Calculated properties

[HSE06] CsFeGaF6 (space group C2, No. 5): calculated E_gap = 3.61 eV